With r²SCAN, we obtain for amorphous InGaZnO4 (quenching rate = 270 K/ps) containing one interstitial O2 molecule (charge 0, as a triplet O2 molecule, with O bonded to In at 2.57 Å, and O bonded to no metal) (remark: a learned potential made the glass) an O–O bond distance of 1.208 Å, a harmonic frequency of the defect's highest localized mode with the host clamped of 1555 cm-1 and an average partial charge of that oxygen from Bader analysis of -0.04 e.